Calculated properties

r2SCAN predicts that Mo substituting for Al at the Σ5 (210)[001] symmetric tilt grain boundary in L12 Al3Sc (substituting for Al 1.9 Å from the boundary plane, one solute atom per 1.12 nm²) (remark: not checked against measurements) has a segregation energy relative to a substitutional site in bulk Al₃Sc (negative = favorable segregation) of -0.85 eV.